{"compound": "InGaSb (In fraction 0.125)/AlGaSb (Al fraction 0.125) heterostructure, (001) orientation, at the in-plane lattice constant of GaSb", "method": "HSE06 + spin-orbit coupling", "conduction band lineup (Al₀.₁₂₅Ga₀.₈₇₅Sb measured from In₀.₁₂₅Ga₀.₈₇₅Sb) [eV]": 0.156, "valence band lineup (In₀.₁₂₅Ga₀.₈₇₅Sb measured from Al₀.₁₂₅Ga₀.₈₇₅Sb) [eV]": 0.107, "calculated band gap Eg of In₀.₁₂₅Ga₀.₈₇₅Sb [eV]": 0.453, "calculated band gap Eg of Al₀.₁₂₅Ga₀.₈₇₅Sb [eV]": 0.716}
{"compound": "Fm-3m NbN(100) on I4/mmm SnF4(001)", "method": "r2SCAN+rVV10", "remark": "this method failed a lab check: work of separation", "work of interfacial separation [J m⁻²]": 1.95}